r2SCAN meta-GGA gives Mg3Nb2O8 in C2/m (-3% uniaxial strain parallel to [001]) (remark: without LO-TO splitting) a highest optical phonon frequency at Γ of 858 1/cm.